{"formula": "β-Ga2O3", "sg": "C2/m", "case": "pair made of Be incorporated on the Ga sublattice and In incorporated on the Ga sublattice, charge -1, on the Ga site with 4 O at 1.84 to 1.87 Å and the Ga site with 6 O at 1.94 to 2.07 Å", "xc": "r²SCAN", "remark": "such values missed their lab check", "initial-state O 1s binding-energy shift from the perfect crystal (one atom 1.0 Å from the defect's centre) [eV]": -1.17, "initial-state O 1s binding-energy shift from the perfect crystal (one atom 2.0 Å from the defect's centre) [eV]": -0.83, "initial-state O 1s binding-energy shift from the perfect crystal (mean over 2 atoms 2.5 Å from the defect's centre) [eV]": -0.45, "initial-state O 1s binding-energy shift from the perfect crystal (one atom 2.9 Å from the defect's centre) [eV]": -0.99, "initial-state O 1s binding-energy shift from the perfect crystal (one atom 3.0 Å from the defect's centre) [eV]": -0.97, "initial-state O 1s binding-energy shift from the perfect crystal (one atom 3.1 Å from the defect's centre) [eV]": -0.34}
{"formula": "C-type Y2O3", "case": "oxygen–yttrium divacancy, charge -3, on the Y site with 6 O at 2.28 Å", "xc": "r²SCAN", "remark": "such values missed their lab check", "initial-state O 1s binding-energy shift from the perfect crystal (mean over 2 atoms 2.6 Å from the defect's centre) [eV]": -1.40, "initial-state O 1s binding-energy shift from the perfect crystal (mean over 2 atoms 3.1 Å from the defect's centre) [eV]": -1.46, "initial-state O 1s binding-energy shift from the perfect crystal (one atom 3.5 Å from the defect's centre) [eV]": -0.72, "initial-state O 1s binding-energy shift from the perfect crystal (one atom 3.6 Å from the defect's centre) [eV]": -0.68, "initial-state O 1s binding-energy shift from the perfect crystal (one atom 3.7 Å from the defect's centre) [eV]": -0.66, "initial-state O 1s binding-energy shift from the perfect crystal (one atom 3.8 Å from the defect's centre, the lower in value of 2 sorts there) [eV]": -1.45}
{"formula": "low quartz (SiO2)", "case": "pair made of Hf incorporated on the Si sublattice and a K interstitial, charge +1", "xc": "r²SCAN", "remark": "such values missed their lab check", "initial-state O 1s binding-energy shift from the perfect crystal (one atom 3.2 Å from the defect's centre) [eV]": 0.31, "initial-state Si 2p binding-energy shift from the perfect crystal (one atom 3.7 Å from the defect's centre, the lower in value of 2 sorts there) [eV]": 0.97, "initial-state Si 2p binding-energy shift from the perfect crystal (one atom 3.7 Å from the defect's centre, the higher in value of 2 sorts there) [eV]": 1.07, "initial-state O 1s binding-energy shift from the perfect crystal (one atom 3.7 Å from the defect's centre) [eV]": 0.29, "initial-state O 1s binding-energy shift from the perfect crystal (one atom 4.2 Å from the defect's centre) [eV]": 0.93, "initial-state Si 2p binding-energy shift from the perfect crystal (one atom 4.3 Å from the defect's centre) [eV]": 1.01}
{"formula": "hafnium zirconium oxide (HfZrO4)", "sg": "Pc", "case": "pair made of Ta incorporated on the Hf sublattice and a H interstitial, polar orthorhombic phase, Hf and Zr in alternate (001) planes, charge -2", "xc": "r²SCAN", "remark": "such values missed their lab check", "initial-state O 1s binding-energy shift from the perfect crystal (one atom 4.6 Å from the defect's centre) [eV]": -0.41}
{"formula": "monoclinic ZrO2", "sg": "P21/c", "case": "Ge on Zr's site next to Hf on Zr's site, charge 0", "xc": "r²SCAN", "remark": "such values missed their lab check", "initial-state O 1s binding-energy shift from the perfect crystal (one atom 1.2 Å from the defect's centre) [eV]": 0.16, "initial-state O 1s binding-energy shift from the perfect crystal (one atom 1.3 Å from the defect's centre) [eV]": 0.23, "initial-state O 1s binding-energy shift from the perfect crystal (one atom 2.4 Å from the defect's centre) [eV]": -0.08, "initial-state O 1s binding-energy shift from the perfect crystal (one atom 2.5 Å from the defect's centre) [eV]": 0.22, "initial-state O 1s binding-energy shift from the perfect crystal (one atom 2.6 Å from the defect's centre) [eV]": 0.04, "initial-state O 1s binding-energy shift from the perfect crystal (one atom 2.7 Å from the defect's centre) [eV]": -0.02}
{"formula": "bixbyite In2O3", "sg": "Ia-3", "case": "pair made of Ge incorporated on the In sublattice and Zn incorporated on the In sublattice, charge 0, on the In site with 6 O at 2.18 Å and the In site with 6 O at 2.13 to 2.23 Å", "xc": "r²SCAN", "remark": "such values missed their lab check", "initial-state O 1s binding-energy shift from the perfect crystal (one atom 1.3 Å from the defect's centre) [eV]": -0.09, "initial-state O 1s binding-energy shift from the perfect crystal (one atom 1.4 Å from the defect's centre) [eV]": -0.22, "initial-state O 1s binding-energy shift from the perfect crystal (one atom 2.5 Å from the defect's centre) [eV]": 0.19, "initial-state O 1s binding-energy shift from the perfect crystal (mean over 2 atoms 2.7 Å from the defect's centre, the lower in value of 2 sorts there) [eV]": -0.15, "initial-state O 1s binding-energy shift from the perfect crystal (one atom 2.7 Å from the defect's centre, the higher in value of 2 sorts there) [eV]": 0.19, "initial-state O 1s binding-energy shift from the perfect crystal (one atom 3.0 Å from the defect's centre) [eV]": -0.17}
{"formula": "monoclinic HfO2", "sg": "P2_1/c", "case": "pair made of N incorporated on the O sublattice and a Li interstitial, charge 0, on the O site with 4 Hf at 2.14 to 2.25 Å", "xc": "r²SCAN", "remark": "such values missed their lab check", "initial-state O 1s binding-energy shift from the perfect crystal (one atom 3.5 Å from the defect's centre, the lower in value of 2 sorts there) [eV]": -0.09, "initial-state O 1s binding-energy shift from the perfect crystal (one atom 3.5 Å from the defect's centre, the higher in value of 2 sorts there) [eV]": 0.00, "initial-state O 1s binding-energy shift from the perfect crystal (mean over 2 atoms 5.3 Å from the defect's centre) [eV]": 0.16}
{"formula": "hexagonal La2O3", "sg": "P-3m1", "case": "Al on La's site next to Y on La's site, charge 0", "xc": "r²SCAN", "remark": "such values missed their lab check", "initial-state O 1s binding-energy shift from the perfect crystal (one atom 4.0 Å from the defect's centre) [eV]": 0.03, "initial-state O 1s binding-energy shift from the perfect crystal (mean over 2 atoms 4.3 Å from the defect's centre) [eV]": -0.30, "initial-state O 1s binding-energy shift from the perfect crystal (one atom 5.3 Å from the defect's centre) [eV]": -0.29}